First-principles data

According to DFT (r2SCAN), Cs₂Zn₃N₂S (Cc) has a mass density of 4.34 g cm⁻³, an E_compound − E_competing phases of 48 meV per atom and an atomisation energy per atom of 2.72 eV atom⁻¹.
At the r2SCAN+rVV10 level, BaTcI₆ (R3̄m) shows a mass density of 5.21 g cm⁻³, an E_compound − E_competing phases of 81 meV per atom and an atomisation energy per atom of 3.04 eV atom⁻¹.
According to DFT (r2SCAN), CeNi₂B₂ (I4/mmm) has a mass density of 7.35 g cm⁻³, an E_compound − E_competing phases of 111 meV per atom, an atomisation energy per atom of 5.53 eV atom⁻¹ and a DOS at E_F of 0.82 per eV per atom.
According to DFT (r2SCAN), Fe8N7 (R-3m) has a mass density of 5.57 g cm⁻³, an atomisation energy per atom of 4.80 eV atom⁻¹ and a DOS at E_F of 0.308 per eV per atom.